Simulation summary

Task: estimate the r²SCAN result for RuNbWTa (F-43m, #216).
Answer: electronic DOS in a window of about ±0.2 eV centered on the Fermi energy 0.486 states/eV per atom

Q: What does GGA-PBEsol give for HfTa2AsP2 (Amm2, #38)?
A: The electronic DOS in a window of about ±0.2 eV centered on the Fermi energy is 0.651 states/eV per atom, the shear modulus (VRH average) is 110.0 GPa, the polycrystalline Young's modulus (Hill) is 274.4 GPa, the intraband plasma frequency ωp (isotropic average) is 3.093 eV, the ⟨ρλ⟩ (orientational average) is 17.04 10⁻¹⁶ Ω m² and the ν_VRH is 0.248.

Q: What does SOGGA give for Sn2TiMg5 (C222, #21)?
A: The electronic DOS in a window of about ±0.2 eV centered on the Fermi energy is 0.613 states/eV per atom, the spin polarisation in the vicinity of the Fermi level is -3.63 % and the largest atomic spin magnetic moment is 0.593 μ_B.

Q: What does r2SCAN-L give for Bi2SnPd (Cmmm, #65) (at the lattice parameters of PdSnSb2)?
A: The electronic DOS in a window of about ±0.2 eV centered on the Fermi energy is 0.557 states/eV per atom.

Task: estimate the HSE result for ZnAgIn2 (P4mm, #99).
Answer: electronic DOS in a window of about ±0.2 eV centered on the Fermi energy 0.304 states/eV per atom

Q: What does GGA-PBEsol give for ZrAs (R3m)?
A: The electronic DOS in a window of about ±0.2 eV centered on the Fermi energy is 0.261 states/eV per atom, the mean magnitude of the group velocity on the Fermi surface is 3.375 10⁵ m/s, the intraband plasma frequency ωp (isotropic average) is 1.818 eV, the Drude plasma frequency for light polarized in the basal plane is 1.944 eV, the c-axis unscreened plasma energy is 1.537 eV and the ⟨ρλ⟩ (orientational average) is 50.15 10⁻¹⁶ Ω m².

Task: estimate the AM05 result for GeSi7C2 (R3m).
Answer: electronic DOS in a window of about ±0.2 eV centered on the Fermi energy 0.105 states/eV per atom

Task: estimate the HSE result for NiPtSi4 (R-3m, #166).
Answer: electronic DOS in a window of about ±0.2 eV centered on the Fermi energy 0.259 states/eV per atom

Task: estimate the r2SCAN+SOC result for PtNiNb (C2/c, #15) ((001) in-plane biaxial strain of +3%).
Answer: electronic DOS in a window of about ±0.2 eV centered on the Fermi energy 0.689 states/eV per atom

Q: What does DFT-LDA give for AlAuIrZr (F-43m, #216)?
A: The electronic DOS in a window of about ±0.2 eV centered on the Fermi energy is 0.585 states/eV per atom and the mean magnitude of the group velocity on the Fermi surface is 4.719 10⁵ m/s.

Q: What does DFT-LDA give for Mn2Ge (P63/mmc, #194)?
A: The electronic DOS in a window of about ±0.2 eV centered on the Fermi energy is 1.114 states/eV per atom, the spin polarisation in the vicinity of the Fermi level is -24.31 % and the largest atomic spin magnetic moment is 2.393 μ_B.

Task: estimate the LDA+SOC result for GaMn2Si (P4/mmm, #123) (at the lattice parameters of Mn2AlSi).
Answer: electronic DOS in a window of about ±0.2 eV centered on the Fermi energy 1.080 states/eV per atom, largest atomic spin magnetic moment 1.147 μ_B and largest magnitude of the atomic orbital moment μL 0.024 μ_B

Q: What does optB88-vdW give for NiPdSi2 (Cm, #8)?
A: The electronic DOS in a window of about ±0.2 eV centered on the Fermi energy is 0.441 states/eV per atom and the mean magnitude of the group velocity on the Fermi surface is 5.646 10⁵ m/s.

Q: What does HSE give for Hg3La2Ca (P4/mmm, #123)?
A: The electronic DOS in a window of about ±0.2 eV centered on the Fermi energy is 0.722 states/eV per atom.

Task: estimate the HSE result for Al5W3 (Pmmm, #47) (at the lattice parameters of Nb3Al5).
Answer: electronic DOS in a window of about ±0.2 eV centered on the Fermi energy 0.534 states/eV per atom

Q: What does LAK give for Y2B (R-3m, #166) (at the lattice parameters of Y2C)?
A: The electronic DOS in a window of about ±0.2 eV centered on the Fermi energy is 1.395 states/eV per atom and the mean magnitude of the group velocity on the Fermi surface is 2.041 10⁵ m/s.

Task: estimate the vdW-DF-cx result for In3RhIrTi3 (P-6, #174) (remark: doubtful: the average over energy may be far from the value at the Fermi level itself, and can even change the other way).
Answer: electronic DOS in a window of about ±0.2 eV centered on the Fermi energy 0.503 states/eV per atom

Q: What does r²SCAN give for Sc2LaNi (P4mm)?
A: The electronic DOS in a window of about ±0.2 eV centered on the Fermi energy is 1.394 states/eV per atom, the mean magnitude of the group velocity on the Fermi surface is 2.237 10⁵ m/s, the intraband plasma frequency ωp (isotropic average) is 3.034 eV, the Drude plasma frequency for light polarized in the basal plane is 3.340 eV, the c-axis unscreened plasma energy is 2.306 eV and the ⟨ρλ⟩ (orientational average) is 14.98 10⁻¹⁶ Ω m².

Q: What does r2SCAN+SOC give for PdPtSi4 (P4/mmm, #123) (under 5 GPa)?
A: The electronic DOS in a window of about ±0.2 eV centered on the Fermi energy is 0.261 states/eV per atom.

Q: What does GGA-PBEsol give for Zn3Rh2IrZr3 (P-62m, #189) (remark: doubtful: the average over energy may be far from the value at the Fermi level itself, and can even change the other way)?
A: The electronic DOS in a window of about ±0.2 eV centered on the Fermi energy is 0.779 states/eV per atom.

Task: estimate the MS-B86bl result for CoFeTiSi (F-43m, #216) (under biaxial strain of +1.5% in the (001) plane, other dimensions fixed).
Answer: electronic DOS in a window of about ±0.2 eV centered on the Fermi energy 0.436 states/eV per atom, mean magnitude of the group velocity on the Fermi surface 2.573 10⁵ m/s, spin polarisation in the vicinity of the Fermi level 99.98 %, largest atomic spin magnetic moment 0.705 μ_B, strain energy 6.913 meV/atom and mean biaxial stress (tension positive) 6.687 GPa

Q: What does r2SCAN+SOC give for InV4MgN2 (P-6m2, #187)?
A: The electronic DOS in a window of about ±0.2 eV centered on the Fermi energy is 0.717 states/eV per atom.

Task: estimate the HSE result for InAgAuPd (I-4m2, #119) ((100) in-plane biaxial strain of -2.4%).
Answer: electronic DOS in a window of about ±0.2 eV centered on the Fermi energy 0.286 states/eV per atom, mean magnitude of the group velocity on the Fermi surface 12.65 10⁵ m/s, strain energy 7.418 meV/atom and mean biaxial stress (tension positive) -3.332 GPa

Task: estimate the AM05 result for Mg3Sc2Fe (P4/mmm).
Answer: electronic DOS in a window of about ±0.2 eV centered on the Fermi energy 0.479 states/eV per atom

Task: estimate the r²SCAN result for BaScNi2Si2 (P4mm).
Answer: electronic DOS in a window of about ±0.2 eV centered on the Fermi energy 0.756 states/eV per atom, shear modulus (VRH average) 28.58 GPa, polycrystalline Young's modulus (Hill) 71.61 GPa, single-crystal elastic constant C11 127.8 GPa, single-crystal elastic constant C12 18.18 GPa and single-crystal elastic constant C13 33.41 GPa

Task: estimate the PBEsol+SOC result for Fe5ZrO3 (P31m, #157) (at the lattice parameters of ZrTi5O3).
Answer: electronic DOS in a window of about ±0.2 eV centered on the Fermi energy 0.728 states/eV per atom, largest atomic spin magnetic moment 2.894 μ_B and largest magnitude of the atomic orbital moment μL 0.071 μ_B

Task: estimate the r²SCAN result for LuBaTe2 (P4/mmm, #123).
Answer: electronic DOS in a window of about ±0.2 eV centered on the Fermi energy 0.488 states/eV per atom, mean magnitude of the group velocity on the Fermi surface 6.023 10⁵ m/s, intraband plasma frequency ωp (isotropic average) 3.881 eV, Drude plasma frequency for light polarized in the basal plane 3.897 eV, c-axis unscreened plasma energy 3.847 eV and ⟨ρλ⟩ (orientational average) 21.70 10⁻¹⁶ Ω m²

Task: estimate the TM result for Al3Pd2Nb (P4/mmm, #123).
Answer: electronic DOS in a window of about ±0.2 eV centered on the Fermi energy 0.326 states/eV per atom

Q: What does GGA-PBEsol give for Ca2SiAl (Cmcm) (on the lattice of Ca2GaAl)?
A: The electronic DOS in a window of about ±0.2 eV centered on the Fermi energy is 0.560 states/eV per atom.

Q: What does HSE give for AgRh2Y3 (P4/mmm, #123) ((001) in-plane biaxial strain of -0.75%) (remark: doubtful)?
A: The electronic DOS in a window of about ±0.2 eV centered on the Fermi energy is 0.671 states/eV per atom.

Task: estimate the rSCAN result for VNb2Zr2N5 (P3m1, #156).
Answer: electronic DOS in a window of about ±0.2 eV centered on the Fermi energy 0.352 states/eV per atom

Q: What does optB88-vdW give for In2Te (Cmcm) (-1% biaxial strain in the (100) plane)?
A: The electronic DOS in a window of about ±0.2 eV centered on the Fermi energy is 0.410 states/eV per atom.